Calculated properties

crystal & case & functional & remark & result \\
\hline
hydroxylated monoclinic-phase HfO$_{2}$ ($\bar{1}$11), OH site density 2.3 per nm² terminal plus 2.3 per nm² bridging & reaction CoCp(CO)2 → Co(C5H5)(CO)* + CO (neutral ligand's displacement), periodic surface cell, 1.31 nm² & RPBE//r2SCAN+rVV10 & not checked against measurements & binding energy before reaction (negative if bound) 0.47 eV; reaction energy from separated reactants to separated products 1.73 eV; E(separated products, best site found) − E(separated reactants) 1.79 eV; ΔE$_{rxn}$ from the separated reactants to the adsorbed products, prior to desorption 1.66 eV; desorption energy of the volatile product 0.07 eV \\
fluorinated wurtzite ZnO(10$\bar{1}$0) with 11.9 F/nm² & ligand transfer F* + SiBr(CH3)3 → Br* + SiF(CH3)3, which hands Br to a top Zn atom (originally bonded to 4 F and 1 O), 1.34 nm^2 surface supercell & r2SCAN+rVV10 & not checked against measurements; the surface is metastable, as it has a lower form & initial-state adsorption energy E$_{ads}$ (negative values indicate binding) -0.73 eV; reaction energy from the separated reactants to the separated products -1.14 eV; ΔE$_{rxn}$ (separated reactants → adsorbed products, before desorption) -1.34 eV; energy to desorb the gaseous product 0.20 eV \\
clean Si(111)-(2×2) adatom–rest-atom surface & etch step CF3I(g) → CF3 (on 1 Si) + I (on 1 Si) (CF3I breaking its C-I bond), 1.54 nm^2 surface supercell & r2SCAN+rVV10 & not checked against measurements & initial-state adsorption energy E$_{ads}$ (negative values indicate binding) -0.55 eV; energy change from the separated reactants to the product -3.17 eV \\
a-Si$_{3}$N$_{4}$ surface model with 4.3 NH$_{2}$ sites and 4.3 NH sites per nm² & etch step (*N)2SiF2 + HF(g) → (*N)SiF3 + *NH (HF breaking the Si-N back bond, with a neighbouring group of the surface as the proton's relay; once the site has reacted with 1 HF), fourfold-coordinated Si, initially 1.59/1.61 Å from its F neighbors and 1.73/1.75 Å from its N neighbors, 1.73 Å bond dissociates, 1.16 nm² simulation cell & r2SCAN+rVV10 & not checked against measurements; a proton is already shared or passed in the adsorbed state; one patch of a glass that a learned potential made; one site of one small amorphous model; the surface is metastable, as it has a lower form & binding energy of the reactant to the surface (negative if bound) -0.74 eV \\
Cl-covered Si$_{0.5}$Ge$_{0.5}$(100) surface (2×1, 1 Cl on each dimer atom) & etch step H(g) → H (on the site's neighbour Ge), with the surface's Si-Ge parted (the first reaction of H• near the Si-Ge back bond of (*Ge)2SiCl2; once the site has reacted with 1 Cl2), near the site: one Ge that starts bonded to Si at 2.37, Si at 2.39, Si at 2.42 and Ge at 2.47 Å, 1.22 nm² cell & r2SCAN+rVV10 & not checked against measurements; includes the strain of a crowded layer; one random arrangement of the alloy & binding energy of the reactant to the surface (negative if bound) -0.08 eV; E$_{rxn}$ (product minus isolated reactants) -1.11 eV \\
α-cristobalite SiO$_{2}$(101) with 4.9 single Si-OH groups per nm² & reaction O-H* + SbBr3 → O-SbBr2* + HBr (first ligand exchange), periodic surface cell, 1.63 nm² & ωB97M-V//r2SCAN+rVV10 with a CCSD(T) cluster correction & not checked against measurements & binding energy before reaction (negative if bound) -0.72 eV; reaction energy from separated reactants to separated products 0.25 eV; ΔE$_{rxn}$ from the separated reactants to the adsorbed products, prior to desorption -0.23 eV; desorption energy of the volatile product 0.48 eV \\
dimerized Ge(100)-(2×1) with one terminal Ge-H bond per dimer atom & etch step (*Ge)2(*GeH)GeH + N2O(g) → (*Ge)2GeH-O-*GeH + N2(g) (N2O inserting O into the Ge-Ge dimer bond), supercell cross-section 1.28 nm² & RPBE//r2SCAN+rVV10 & not checked against measurements & binding energy of the reactant to the surface (negative if bound) 0.08 eV; reaction energy from separated reactants to separated products -2.45 eV; ΔE (separated reactants → adsorbed products) -2.39 eV; E$_{des}$ of the gaseous product -0.06 eV \\
clean GaAs(111)B-2×2 & reaction AsH2C(CH3)3(g) → AsHC(CH3)3* + H* (dissociative adsorption) at two atoms of one trimer (bare As and bare As), 1.66 nm² cell & HSE06-D3(BJ)//r2SCAN+rVV10 & not checked against measurements & binding energy before reaction (negative if bound) -0.63 eV; energy change on going from the separated reactants to the product -0.73 eV \\
ScF$_{3}$(100) at its fivefold site & ligand transfer F* + Al(CH3)3 → CH3* + AlF(CH3)2, which hands CH3 to a top Sc atom (originally bonded to 5 F), 1.62 nm^2 surface supercell & HSE06-D3(BJ)//r2SCAN+rVV10 & not checked against measurements & initial-state adsorption energy E$_{ads}$ (negative values indicate binding) -1.80 eV; reaction energy from the separated reactants to the separated products 0.79 eV \\
H-passivated InN(0001) & reaction GaCl3(g) + H* → GaCl2* + HCl(g) (exchange with a surface group; the molecule's Cl atom bonds to the surface group's H atom, and the rest of the molecule stays on the surface) at a surface In atom, H adatoms at 0.75 per surface atom, 1.30 nm² cell & RPBE//r2SCAN+rVV10 & not checked against measurements & binding energy before reaction (negative if bound) -0.71 eV; reaction energy from separated reactants to separated products -0.52 eV \\
hydroxylated m-ZrO$_{2}$($\bar{1}$11) slab carrying 4.5 bridging OH groups per square nanometre & reaction O-H* + Zr(MeCp)2Me(OMe) → O-Zr(MeCp)2(OMe)* + CH4 (first ligand exchange), slab area 1.33 nm² per cell & rev-vdW-DF2//r2SCAN+rVV10 & not checked against measurements; includes a rearrangement of the surface & initial-state adsorption energy ΔE$_{ads}$ (negative if energetically favourable) -1.44 eV \\
clean Ag(111) & reaction CoCp(CO)2 → Co(C5H5)(CO)* + CO* (dissociative adsorption), periodic surface cell, 1.15 nm² & r2SCAN+rVV10 & not checked against measurements & binding energy before reaction (negative if bound) -0.79 eV; energy change on going from the separated reactants to the product -0.20 eV; E$_{rxn}$ at the most stable site found (product vs. separated reactants) -0.29 eV \\